Calculations on Ag₄Au₅ (I4/mmm) with DFT (r2SCAN) yield a states at Fermi level with spin-orbit coupling of 0.30 per eV per atom.
With DFT (r2SCAN), we obtain for TaNiPt₄ (Cmmm) a mean Bader basin volume (Ta) of 11.4 Å³, a mean Bader basin volume (Ni) of 10.5 Å³ and a mean Bader basin volume (Pt) of 16.8 Å³.
With r2SCAN+rVV10, we obtain for ordered Ta₀.₅Nb₀.₅Se₂ (C2/m) a formation energy of -0.94 eV/atom.
Calculations on Sr₃Pt₂In₃ (C2/m) with DFT (r2SCAN) yield a states at the Fermi level of 0.43 per eV per atom.
Calculations on NbNiAuAl (P4mm) with DFT (r2SCAN) yield a wavelength (dip in reflectance) of 470 nm and a reflectance (dip in reflectance) of 45 %.
With r2SCAN+U+rVV10, we obtain for C₄H₈CoO₇ (P1̄) a mean Bader basin volume (Co) of 9.4 Å³, a mean Bader basin volume (H) of 2.8 Å³, a mean Bader basin volume (C) of 7.7 Å³ and a mean Bader basin volume (O) of 15.7 Å³.
With DFT (r2SCAN), we obtain for Mg₄Ag₂Al (R3̄m) a reflectance (450 nm) of 77 %, a reflectance (550 nm) of 79 %, a reflectance (633 nm) of 75 % and a reflectance (650 nm) of 73 %.
Calculations on ordered Rb₁.₅Na₀.₅Te (Ibam) with r2SCAN+rVV10 yield a distance to the next valence band of 0.00 eV.
With DFT (r2SCAN), we obtain for ZrPtZn (Pnma) a permittivity at 633 nm (ε1) of -3.5 and a permittivity at 633 nm (ε2) of 19.
Calculations on Ta₂V₃Ni (R3̄m) with DFT (r2SCAN) yield a bulk modulus of 217 GPa.
Calculations on SrCeV2O8 (I-4m2) with hybrid DFT (HSE06) yield a calculated least direct gap of 3.08 eV, a calculated band gap with spin-orbit coupling of 2.93 eV and a calculated least direct gap with spin-orbit coupling of 2.93 eV.
Calculations on HgIn₈ (I4/mmm) with DFT (r2SCAN) yield a width of hyperbolic range of 0.00 eV and a mean interband ε2 from 800 to 2500 nm of 32.
With DFT (r2SCAN), we obtain for RuZn₃ (Pm3̄m) a colour CIELAB (L*) of 66, a colour CIELAB (a*) of -2, a colour CIELAB (b*) of -6 and a colour CIELAB (C*) of 6.
Calculations on Zr₂IrAu (P4/mmm) with DFT (r2SCAN) yield an interband ε2 (3 eV) of 9.9 and an interband ε2 (5 eV) of 12.
With DFT (r2SCAN), we obtain for ZrNb2Sb (Cmcm) a unscreened plasma energy of free electrons of 3.33 eV, a least unscreened plasma energy over polarisations of 1.81 eV, a lowest plasmon of 18.79 eV, a sunlight absorbed by an opaque piece of 43 %, a daylight through a 10 nm film of 23 % and a width of hyperbolic range of 0.00 eV.
Calculations on TaRu₂Zn (P4/mmm) with DFT (r2SCAN) yield a field gradient Vzz (Ta) of -7.55 ×10²¹ V/m², a field gradient's asymmetry (Ta) of 0.00, a quadrupole coupling size (Ta) of 578 MHz, a highest NQR line (Ta) of 124 MHz, a field gradient Vzz (Ru) of -6.59 ×10²¹ V/m² and a field gradient's asymmetry (Ru) of 0.38.
Calculations on SmTb(PO₄)₂ (I4̄m2) with DFT (r2SCAN) yield a distance to the next valence band of 0.03 eV.
Calculations on Ca4Te3Se (Cmmm) with r2SCAN+rVV10 yield an electron effective mass of 0.38 m_e.
Calculations on Ca₄Pt (I4₁/amd) with DFT (r2SCAN) yield a mean interband ε2 from 800 to 2500 nm of 31.
With r2SCAN+U, we obtain for Fr₃TiF₆ (Immm) an electron effective mass of 0.94 m_e.
With r2SCAN+rVV10, we obtain for CsAuSeS2 (C2/c) an electrons per atom (filled shells, Cs 5p) of 6.0, a band centre from the valence band top (filled shells, Cs 5p) of -8.00 eV, an electrons per atom (filled shells, Au 5d) of 9.6, a band centre from the valence band top (filled shells, Au 5d) of -3.13 eV, an electrons per atom (filled shells, Se 4p) of 4.1 and a band centre from the valence band top (filled shells, Se 4p) of -3.10 eV.
Calculations on ordered ScZr₀.₅Ti₀.₅N₂ (P2/m) with DFT (r2SCAN) yield a plasma frequency of 5.52 eV, a rms Fermi velocity of 6.70 ×10⁵ m/s, a resistivity times mean free path of 11.3 ×10⁻¹⁶ Ω m², a lowest plasma frequency of 5.26 eV, a highest plasma frequency of 5.78 eV and a resistivity times mean free path along best axis of 10.5 ×10⁻¹⁶ Ω m².
With r2SCAN+U shifted to the HSE06 gap, we obtain for Li₈CoO₅F (P1) a refractive index at 589 nm (at 12° from c) of 1.69, a refractive index at 589 nm (along a) of 1.73 and a refractive index at 589 nm (at 30° from b) of 1.74.
With DFT (r2SCAN), we obtain for Li2Sc2ZrS6 (C2/m) an electron mass (at 5° from a) of 0.51 m_e, an electron mass (along b) of 0.58 m_e and an electron mass (at 5° from the normal to the ab plane) of 0.91 m_e.